Calculated properties

According to HISS, the (100) face of Sc4SiPS2 in I-4m2, no. 119 (13.1 Å film) (remark: doubtful: it includes the strain energy of another functional's geometry) has a specific surface energy of 0.8 J/m².
According to MACE-MPA-0 (machine-learned potential), the (110) face of Ti2Pd2AlSb in I-42d, no. 122 (8.5 Å film) has a specific surface energy of 1.2 J/m².